Simulation summary

1. Pb2MgSn2S5 (R-3m, no. 166), same cell size and shape as Pb2CdSn2S5: PET-OMat-S (machine-learned potential) (remark: without LO-TO splitting) highest Γ-point phonon frequency 268 cm⁻¹